crystal, functional, conduction-band edge of the second layer above that of the first layer [eV], valence-band edge of the first layer above that of the second layer [eV], calculated bandgap of the first layer [eV], calculated bandgap of the second layer [eV]
Hg0.0625Zn0.9375Te/MgS on Zn0.52Cd0.48Se(001), HSE06 + SOC, -0.0194, 2.50, 1.81, 4.29